Calculated properties

Crystal; System; Functional; Remark; Thermochemical threshold energy at 0 K [eV]
the gas-phase dissociative electron attachment e⁻ + SeMe(OtBu) → SeMe⁻ + OtBu; -; PBE0-D3(BJ)//ωB97X-D3(BJ); not checked against measurements; 0.55
electron-induced loss of a singly charged oxygen cation from gas-phase WOF4(AsH3) leaving neutral WF4(AsH3) and 2 free electrons; -; CCSD(T)//ωB97X-D3(BJ); "not checked against measurements; a large triples correction"; 20.80
the gas-phase dissociative ionization e⁻ + ScCl3(NHMe2) → ScCl2(NHMe2)⁺ + Cl + 2 e⁻; -; CCSD(T)//ωB97X-D3(BJ); not checked against measurements; 11.42
gas-phase DEA channel GeF4(OH2) + e⁻ → GeF3(OH2)⁻ (as loosely bound fragments) + F; -; CCSD(T)//ωB97X-D3(BJ); not checked against measurements; 1.37
gas-phase dissociative ionization e⁻ + Hf(CF3)(NMe2)3 → Hf(CF3)(NMe2)2 + NMe2⁺ (rearranged) + 2 e⁻; -; ωB97M-V//ωB97X-D3(BJ); not checked against measurements; 10.13
gas-phase dissociative ionization e⁻ + VH(OEt)3 → V(OEt)3 + H⁺ + 2 e⁻; -; r²SCAN-D4//ωB97X-D3(BJ); not checked against measurements; 16.00
gas-phase dissociative electron attachment e⁻ + Co(C2Me2)(CO)2(NO) → Co(C2Me2)(CO)(NO)⁻ + CO; C2Me2: 2-butyne; B2GP-PLYP-D3(BJ)//ωB97X-D3(BJ); "not checked against measurements; the double hybrid and the other functionals disagree"; 1.01
the gas-phase dissociative ionization e⁻ + Si(NMe2)2(OH) → Si(NMe2)(OH)⁺ + NMe2 + 2 e⁻; -; CCSD(T)//ωB97X-D3(BJ); not checked against measurements; 10.17
the gas-phase dissociative electron attachment e⁻ + SePh2 → SePh + Ph⁻; -; B2GP-PLYP-D3(BJ)//ωB97X-D3(BJ); not checked against measurements; 2.11
gas-phase dissociative electron attachment e⁻ + NiF(iPr-amd) → Ni(iPr-amd) + F⁻; iPr-amd: N,N'-diisopropylacetamidinato; ωB97M-V//ωB97X-D3(BJ); not checked against measurements; 1.69
the gas-phase dissociative ionization e⁻ + Ni(OH)(hfac) → Ni(hfac) + OH⁺ + 2 e⁻; hfac: hexafluoroacetylacetonato; r²SCAN-D4//ωB97X-D3(BJ); not checked against measurements; 16.53
gas-phase dissociative ionization e⁻ + Si(NMe2)2 → Si(NMe2) + NMe2⁺ (rearranged) + 2 e⁻; -; B2GP-PLYP-D3(BJ)//ωB97X-D3(BJ); not checked against measurements; 9.25
gas-phase dissociative electron attachment e⁻ + LaEt3 → LaEt2 + C2H5⁻; -; ωB97M-V//ωB97X-D3(BJ); not checked against measurements; 3.04
gas-phase dissociative electron attachment e⁻ + Mg(EtCp)F → Mg(EtCp)⁻ + F; -; CCSD(T)//ωB97X-D3(BJ); not checked against measurements; 5.04
gas-phase dissociative ionization e⁻ + MnCp(CO)2(PH3) → Mn(CO)2(PH3) + Cp⁺ + 2 e⁻; -; r²SCAN-D4//ωB97X-D3(BJ); "not checked against measurements; the double hybrid and the other functionals disagree"; 12.89
gas-phase ion-pair formation e⁻ + Fe(CO)4(NMe3) → Fe(CO)3(NMe3)⁻ + CO⁺ + e⁻; -; PBE0-D3(BJ)//ωB97X-D3(BJ); "not checked against measurements; the double hybrid and the other functionals disagree"; 14.34
the gas-phase dissociative electron attachment e⁻ + ZnMePh → ZnMe + Ph⁻; -; CCSD(T)//ωB97X-D3(BJ); not checked against measurements; 2.64
gas-phase ion-pair formation e⁻ + SeH(NHtBu) → Se(NHtBu)⁺ + H⁻ + e⁻; -; B2GP-PLYP-D3(BJ)//ωB97X-D3(BJ); not checked against measurements; 9.77
gas-phase dissociative ionization e⁻ + IrCp(vtms)(CO) → IrCp(vtms)⁺ + CO + 2 e⁻; vtms: vinyltrimethylsilane; ωB97M-V//ωB97X-D3(BJ); not checked against measurements; 8.34
gas-phase dissociative ionization e⁻ + MoCl4(thf)2 → MoCl4(thf) + THF⁺ + 2 e⁻; thf: tetrahydrofuran; r²SCAN-D4//ωB97X-D3(BJ); not checked against measurements; 9.62
gas-phase dissociative electron attachment e⁻ + CuF(hfac) → CuF⁻ + hfac; hfac: hexafluoroacetylacetonato; r²SCAN-D4//ωB97X-D3(BJ); not checked against measurements; 2.18
gas-phase ion-pair formation e⁻ + AlMe(dmae) → Al(dmae)⁺ + CH3⁻ + e⁻; dmae: 2-dimethylaminoethoxo; CCSD(T)//ωB97X-D3(BJ); not checked against measurements; 8.55
dissociative electron attachment to gas-phase ZrCl3(NiPr2) yielding ZrCl2(NiPr2)⁻ + Cl; -; B2GP-PLYP-D3(BJ)//ωB97X-D3(BJ); not checked against measurements; 4.42
the gas-phase ion-pair formation e⁻ + GeF(hmds) → GeF⁻ + hmds⁺ (rearranged) + e⁻; hmds: bis(trimethylsilyl)amido; PBE0-D3(BJ)//ωB97X-D3(BJ); not checked against measurements; 8.52
electron-induced loss of a singly charged fluorine cation from gas-phase FeF(CO)3 leaving neutral Fe(CO)3 and 2 free electrons; -; CCSD(T)//ωB97X-D3(BJ); "not checked against measurements; some of this molecule's thresholds have a large triples correction; a ground state's spin is unsure; spin-contaminated"; 21.78
electron-impact cracking of Cr(C2H4)(CO)4 gas to Cr(CO)4⁺ + C2H4 + 2e⁻; -; B2GP-PLYP-D3(BJ)//ωB97X-D3(BJ); "not checked against measurements; a ground state's spin is unsure"; 9.48
gas-phase dissociative electron attachment e⁻ + Ru(NH2)(hfac)(CO)2 → Ru(hfac)(CO)2 + NH2⁻; hfac: hexafluoroacetylacetonato; ωB97M-V//ωB97X-D3(BJ); not checked against measurements; 1.45
dissociative electron attachment to gas-phase WCl5(NH2) yielding WCl4(NH2)⁻ + Cl; -; CCSD(T)//ωB97X-D3(BJ); "not checked against measurements; some of this molecule's thresholds have a large triples correction"; -1.09
the gas-phase dissociative ionization e⁻ + Ir(NMe2)2 → Ir(NMe2) + NMe2⁺ (rearranged) + 2 e⁻; -; ωB97M-V//ωB97X-D3(BJ); not checked against measurements; 9.05
the gas-phase dissociative ionization e⁻ + SiCl(NMe2)2 → Si(NMe2)2 + Cl⁺ + 2 e⁻; -; CCSD(T)//ωB97X-D3(BJ); not checked against measurements; 15.73
the gas-phase ion-pair formation e⁻ + Nb(iPr)Cl4 → NbCl4⁻ + iPr⁺ + e⁻; -; B2GP-PLYP-D3(BJ)//ωB97X-D3(BJ); not checked against measurements; 6.40
gas-phase ion-pair formation e⁻ + SbCl3(OMe2) → SbCl2(OMe2)⁺ + Cl⁻ + e⁻; -; CCSD(T)//ωB97X-D3(BJ); not checked against measurements; 6.52